We ran r2SCAN on NaZnAl2N3 (Pbam) and found that its volume is 11.4 Å³ per atom.

We ran r2SCAN+rVV10 on As3 In1 Pd3 (Cmc21) and found that its volume is 18.3 Å³ per atom.

When La1 O6 Rh1 W1 (P21/m) (no spin) is calculated with r2SCAN, the volume is 13.1 Å³ per atom.

We ran r2SCAN+U on LiNbO3-type FeGaO3 and found that its volume is 9.9 Å³ per atom.